Calculated properties

Formula & Symmetry & System & Functional & Remark & Result \\
\hline
monoclinic HfO2 & P21/c & interstitial H, charge +1, C1 symmetry, local vibrational mode: the 2nd highest of 2, a bend or wag of H across its bond to O & r2SCAN & - & isotope shift of the harmonic wavenumber (¹⁸O in place of ¹⁶O at an O 0.98 Å from the defect's H) -3.2 cm-1 \\
HfZrO$_4$ (HZO) & Pc, No. 7 & $\mathrm{O_{i}}$–$\mathrm{Ta_{Hf}}$, polar orthorhombic phase, Hf and Zr in alternate (001) planes, charge +1, at a 3-fold site of O, C1 symmetry, local vibrational mode: the only one, mainly a stretch of O-O & r2SCAN & its lab check passed, but had no case like this & isotope shift of the harmonic wavenumber (¹⁸O in place of ¹⁶O at the defect's O) -21.9 cm-1; isotope shift of the harmonic wavenumber (¹⁸O in place of ¹⁶O at an O 1.44 Å from the defect's O) -29.6 cm-1 \\
alpha-quartz silica & P3$_2$21, No. 154 & $\mathrm{O_{i}}$, charge -2, C1 symmetry, local vibrational mode: the only one, mainly a stretch of Si-O, in a phonon gap & r2SCAN & its lab check passed, but had no case like this; may lie within the host's longitudinal optical band & isotope shift of the harmonic wavenumber (³⁰Si in place of ²⁸Si at a Si 1.67 Å from the defect's O) -8.3 cm-1 \\
α-gallium nitride & - & $\mathrm{H_{i}}$–$\mathrm{Al_{Ga}}$, charge -1, Cs symmetry, local vibrational mode: the 2nd highest of 6 & r2SCAN & - & isotope shift of the harmonic wavenumber (D in place of the defect's H) -410.8 cm-1; harmonic H/D wavenumber ratio (D in place of the defect's H) 1.382 \\